Computed values

At the B2GP-PLYP-D3(BJ)//ωB97X-D3(BJ) level, the gas-phase ion-pair formation e⁻ + SiMe2(OH)2 → SiMe(OH)2⁺ + CH3⁻ + e⁻ (remark: not checked against measurements) shows a reaction threshold energy from thermochemistry at 0 K of 10.29 eV. According to CCSD(T)//ωB97X-D3(BJ), electron-impact cracking of IrHCl gas to IrCl⁺ + H + 2e⁻ (remark: not checked against measurements) has a reaction threshold energy from thermochemistry at 0 K of 11.95 eV. At the PBE0-D3(BJ)//ωB97X-D3(BJ) level, the gas-phase dissociative electron attachment e⁻ + Si(OH)2(OMe)2 → Si(OH)2(OMe)⁻ + OCH3 (remark: not checked against measurements) shows a reaction threshold energy from thermochemistry at 0 K of 3.76 eV. According to ωB97M-V//ωB97X-D3(BJ), Ru(CO)3⁻ formation from gaseous Ru(CO)3(OH2) by electron-induced dipolar dissociation with loss of H2O⁺ (remark: not checked against measurements) has a reaction threshold energy from thermochemistry at 0 K of 11.81 eV. At the B2GP-PLYP-D3(BJ)//ωB97X-D3(BJ) level, the reaction ReO2F2(g) + e⁻ → ReO2F(g) + F⁻(g) (remark: not checked against measurements) shows a reaction threshold energy from thermochemistry at 0 K of 0.81 eV. At the CCSD(T)//ωB97X-D3(BJ) level, the gas-phase reaction e + SeHF → SeH + F⁺ + 2e (remark: not checked against measurements) shows a reaction threshold energy from thermochemistry at 0 K of 20.60 eV. According to ωB97M-V//ωB97X-D3(BJ), the gas-phase dissociative electron attachment e⁻ + FeF2(CO) → FeF(CO) + F⁻ (remark: not checked against measurements) has a reaction threshold energy from thermochemistry at 0 K of 1.67 eV. According to CCSD(T)//ωB97X-D3(BJ), the gas-phase dissociative electron attachment e⁻ + Al(OMe) → Al + OCH3⁻ (remark: not checked against measurements) has a reaction threshold energy from thermochemistry at 0 K of 3.55 eV.